crystal, case, theory, remark, result
amorphous indium-zinc oxide (1:3 In:Zn), "Zn atom (bonded to 5 O; 3.82 Å from the defect) at an O vacancy holding one H (charge -1; as H on metal; the missing O was bonded to 1 In and 3 Zn; nearest metals Zn at 1.9 Å, Zn at 2.0 Å, Zn at 2.1 Å, In at 2.2 Å and Zn at 3.1 Å)", r2SCAN, "not checked against measurements; a learned potential made the glass; it may ionize in a larger cell; metals trap two of the electrons, and in HSE06 such forms are almost never as stable as charge +1; without the cell's charged background, about 0.2 eV higher per unit of positive charge; with the core hole its sign may differ", "Zn 1s binding energy shift without final-state effects, relative to the Zn average in the defect-free film -0.17 eV; Zn 1s binding energy shift without final-state effects, relative to the same atom in the absence of the defect 0.05 eV"
α-cristobalite SiO2(101) slab with 4.9 single Si–OH groups per square nanometer of surface, "reaction O-H* + BCl3 + NH3 → O-BCl2* + NH3·HCl (first ligand exchange), periodic cell with a 1.63 nm² cross section", RPBE//r2SCAN+rVV10, r2SCAN+rVV10 missed its lab check on barriers; a higher saddle may lie on the way; the saddle covers only a later part of the step, barrier height relative to the starting point of the path 0.17 eV; E_TS relative to the separated reactants -1.07 eV